First-principles data

Q: What does r2SCAN+rVV10//rev-vdW-DF2 give for conversion of the ring species cyclo[CH(CH2CH3)CH2CH2CH2CH2CH2]* to cyclo[C(CH2CH3)CH2CH2CH2CH2CH2]* with release of H* onto Ru(10-15) (remark: not checked against measurements)?
A: The reaction energy with each species adsorbed separately is -0.25 eV.

Q: What does optB88-vdW//rev-vdW-DF2 give for the HCOOH* + O* → HCOO* + OH* step on the (111) surface of Mo (remark: not checked against measurements)?
A: The reaction energy with each species adsorbed separately is -0.50 eV.